First-principles data

Pd3Pb2Se2 (space group R-3m) by DFT-r2SCAN -> enthalpy of formation -0.46 eV per atom